Calculated properties

[PBEsol] LuTaO4 (P-4m2): density ρ = 10.72 g/cc, average nearest-neighbor distance ⟨dNN⟩ = 2.067 angstrom, lattice parameter a = 3.528 angstrom, unit-cell edge length c = 5.226 angstrom, mean distance between the lutetium site and the 4 closest atoms = 2.124 angstrom; vs expt.: LuTaO4 (phase not stated): density 9.75 g/cm³